Calculated properties

Compound & Symmetry & Functional & Result \\
\hline
Na$_{2}$Mn(CO$_{3}$)(SO$_{4}$) & P2$_{1}$/m & r2SCAN+U & V/N 13.4 A^3/atom \\
Mg$_{3}$VO$_{4}$ & P2/c & r2SCAN+U shifted to the HSE06 gap & photon energy at which the direct absorption coefficient reaches 1 μm⁻¹ 4.76 eV; theoretical absorption edge offset above E$_{g}$ 1.38 eV; photon energy at which the direct absorption coefficient reaches 10 μm⁻¹ 5.13 eV; linear absorption coefficient (direct transitions, 589 nm) 0.00 per μm; ideal solar cell efficiency for a 0.5 μm thick absorber with direct absorption only 0.1 % \\
K$_{3}$YIn$_{2}$O$_{6}$ & C2/m & r²SCAN & electron DOS mass m$_{de}$ 0.37 m_0; effective density of states in the conduction band at 300 K 5.7e+18 cm^-3; spacing of the two lowest CBs 2.91 eV; effective mass (holes) 4.0 m_0; valence-band density-of-states effective mass 6.3 m_0; N$_{v}$ at 300 K 3.9e+20 cm^-3 \\
TlInCl$_{3}$ & P-3 & r2SCAN+rVV10 & nearest-neighbour bond length d(In–Cl) 2.46 angstrom; nearest-neighbour bond length d(Tl–Cl) 3.15 angstrom \\
Ba2Au3Ge & Pmm2 & r²SCAN & reflectance trough wavelength 520 nm; reflectance at the local minimum of the reflection spectrum 40 % \\
InVTe$_{3}$ & P2$_{1}$/m & r2SCAN+rVV10 & ΔE$_{hull}$ 55 meV atom⁻¹; cohesive energy E$_{c}$ 3.47 eV atom⁻¹; crystal density 6.25 g/cm³; heat of formation with spin-orbit effects included -0.447 eV atom⁻¹ \\
K$_{4}$Al$_{2}$Nb$_{11}$O$_{20}$F & I4/mmm & r²SCAN & number of 2p electrons per oxygen atom in filled states 5.0; occupied O 2p band center relative to the valence band maximum -5.04 eV; number of 2p electrons per fluorine atom in filled states 5.7; occupied F 2p band center relative to the valence band maximum -6.28 eV \\
KCuSe & P63/mmc & r²SCAN & band-gap shift per unit pressure 85.4 meV/GPa; theoretical band gap volume deformation potential -3.09 eV; theoretical rate of change of the minimum vertical gap with the natural logarithm of volume -3.09 eV; inverse volume compressibility 36.2 GPa \\
Zr$_{2}$MnZn$_{3}$ & R-3m & r²SCAN & mean Bader basin volume V$_{Bader}$ of Zr 16.9 Å³; mean Bader basin volume V$_{Bader}$ of Mn 16.2 Å³; mean Bader basin volume V$_{Bader}$ of Zn 16.7 Å³ \\
NbCoGa & P-62m & r²SCAN & number of 4p electrons per gallium atom in filled states 2.4; gallium 4p band centre (filled states only, Fermi level at zero) -3.53 eV \\
Y$_{2}$PdPt & P4/mmm & r²SCAN & mean Bader basin volume V$_{Bader}$ of Y 14.9 Å³; mean Bader basin volume V$_{Bader}$ of Pd 26.0 Å³; mean Bader basin volume V$_{Bader}$ of Pt 29.1 Å³ \\
K$_{4}$U$_{3}$TiN$_{8}$ & C2 & r²SCAN & max. atomic-sphere spin moment m$_{s}$ 0.86 μB \\